## MoPO4 (space group Cmcm), V substituting for Mo, 1 in 8
r2SCAN+rVV10 results
remark: not the ground state
total magnetization of the cell: 23 μB
largest atomic spin magnetic moment: 1.977 μB

## SnTaK$_{2}$O$_{6}$ (space group Fm$\bar{3}$m), neutral point defect V$_{\mathrm{O}}$, 30-atom cell
HSE06 results
mean density of states in a window of roughly ±0.4 eV centred on E$_{F}$: 0.243 states/eV per atom

## Ir2PdSi2 (space group P4/mbm), (100) surface, 7.0 Å film
r2SCAN+SOC results
computed E$_{gap}$: 0.00 eV

## W$_{6}$V$_{5}$Ta, slab model of the (001) surface, about 13 Å thick ({110} on the underlying cubic axes), with Hf for the outermost V
HISS results
mean density of states in a window of roughly ±0.2 eV centred on E$_{F}$: 0.657 states/eV per atom

## Sn3Se4 (space group C2/m), (001) surface, 6.2 Å film
HISS results
computed E$_{gap}$: 1.93 eV

## ThPt2 (space group I4/mmm), (100) surface, 6.2 Å film
r2SCAN results
work function φ: 3.84 eV

## InAgRbCl$_{6}$(100) (space group C2), 13.8 Å film
HSE06 results
IP: 6.57 eV

## Sn$_{2}$Pb$_{3}$MgTe$_{6}$ (space group P$\bar{1}$), neutral point defect V$_{\mathrm{Te}}$ (next to 3 Pb and 3 Sn), 36-atom cell, from the pure elements
HSE06 results
remark: doubtful: it includes the strain energy of another functional's geometry
defect formation energy: 2.20 eV

## NbTaHf$_{2}$C$_{4}$ (space group I4/mmm), point defect Si$_{\mathrm{C}}$ (next to 4 Hf, 1 Nb and 1 Ta), 1 in 16
r2SCAN results
ΔE$_{sub}$: 4.05 eV

## Rh$_{6}$SrSiAs$_{3}$ (space group P$\bar{6}$m2), neutral point defect Rh$_{\mathrm{i}}$, 33-atom cell
HISS results
mean density of states in a window of roughly ±0.4 eV centred on E$_{F}$: 0.272 states/eV per atom

## MnTlSbI$_{6}$ (space group P312)
r2SCAN+rVV10 results
remark: doubtful: it includes the strain energy of another functional's geometry
E$_{form}$: -0.83 eV per atom

## Au$_{2}$Pd$_{3}$Pt(101) (space group P4/mmm), 13.6 Å film
r2SCAN results
work function φ: 5.10 eV

## CaRhZn (space group Pnma), (010) surface, 13.1 Å film
r2SCAN results
mean density of states in a window of roughly ±0.2 eV centred on E$_{F}$: 0.408 states/eV per atom

## Sr3Sn2O7 (space group Cmcm), Te substituting for Sn, 1 in 4
SevenNet-0 (machine-learned potential) results
ΔE$_{sub}$: 2.48 eV

## InRuO$_{4}$(001) (space group P2/c), 7.8 Å film
PBEsol results
remark: not the ground state
mean density of states in a window of roughly ±0.2 eV centred on E$_{F}$: 0.332 states/eV per atom
spin polarization around the Fermi energy: -60.95 %
largest atomic spin magnetic moment: 1.268 μB

## Zn$_{2}$Ge$_{2}$AsSb$_{3}$ (space group C2)
rSCAN results
computed E$_{gap}$: 0.15 eV

## Nb$_{3}$SBr$_{7}$ (space group P3m1), 2D sheet, 1 layer
optB88-vdW results
computed smallest direct gap: 0.825 eV

## Mg6InGa5 (space group C2/m), neutral Mg vacancy (next to 6 Ga, 2 In and 4 Mg), 24-atom cell, from the pure elements
HSE06 results
remark: doubtful: it includes the strain energy of another functional's geometry
defect formation energy: 0.61 eV

## D022 niobium trialuminide (space group I4/mmm), point defect In$_{\mathrm{Nb}}$, 11.1% In
PBEsol results
mean density of states in a window of roughly ±0.4 eV centred on E$_{F}$: 0.276 states/eV per atom

## SnPS$_{3}$, point defect Tl$_{\mathrm{Sn}}$ in a sheet, 25% Tl
HSE06 results
computed largest eigenvalue gap in the neighborhood of the Fermi level: 1.635 eV
computed energy gap between occupied and unoccupied states: 0.546 eV
total magnetization of the cell: 1 μB
largest atomic spin magnetic moment: 0.240 μB

## SnGaAg$_{2}$Ba(100) (space group P4/nmm), 4.7 Å film
r2SCAN results
mean NN distance: 2.785 Å
film thickness measured between the outermost atomic centers: 2.648 Å
minimum atomic pair distance r$_{min}$: 2.574 Å

## CuNiSr$_{2}$ (space group R3m)
HSE06 results
remark: doubtful: it includes the strain energy of another functional's geometry
E$_{form}$: -0.04 eV per atom

## Bi$_{2}$Se$_{3}$O$_{10}$ (space group C2/c)
r2SCAN results
computed largest eigenvalue gap in the neighborhood of the Fermi level: 4.061 eV
computed energy gap between occupied and unoccupied states: 4.061 eV

## Ni$_{6}$Pt$_{4}$CoFe (space group Immm)
EAM (force field) results
transverse elastic wave velocity in the polycrystal: 1.981 km/s
elastic-constant Debye temperature T$_{D}$: 291.4 K

## In$_{2}$AgAu$_{6}$ (space group P4$_{2}$/mnm)
PBEsol results
unit-cell parameter a: 8.877 Å
lattice parameter c: 4.051 Å
density: 15.81 g/cm³
mean NN distance: 2.883 Å
minimum atomic pair distance r$_{min}$: 2.874 Å

## TiNbSi4 (space group C2/m), (001) surface, 14.3 Å film
r2SCAN results
surface energy: 1.60 J/m²

## Pd$_{5}$Co(100) (space group Cmmm), 7.6 Å film
HSE03 results
magnetization M: 0.70 μB/atom

## Al$_{7}$P$_{4}$Sb$_{2}$As (space group P1)
LDA results
remark: doubtful: it includes the strain energy of another functional's geometry
formation energy referenced to the R3 phases of Al$_{7}$P$_{4}$Sb$_{3}$ and Al$_{7}$P$_{4}$As$_{3}$: 4.172 meV per atom

## CaMgPd, (100) film, about 14 Å thick, with In for the outermost Mg
HSE06 results
remark: doubtful
mean density of states in a window of roughly ±0.2 eV centred on E$_{F}$: 0.344 states/eV per atom

## Ga$_{2}$Co$_{3}$V(110) (space group P4/mmm), 7.6 Å film
rev-vdW-DF2 results
remark: doubtful: it includes the strain energy of another functional's geometry
surface energy: 2.10 J/m²

## Bi$_{4}$Mg$_{4}$Na$_{2}$KCs (space group I4mm)
PBEsol results
transverse elastic wave velocity in the polycrystal: 1.392 km/s
elastic-constant Debye temperature T$_{D}$: 143.4 K

## Sn$_{2}$AuPd$_{3}$Sb$_{6}$(0001) (space group R$\bar{3}$), 3.8 Å film
N12 results
remark: doubtful: it includes the strain energy of another functional's geometry
surface energy: 0.33 J/m²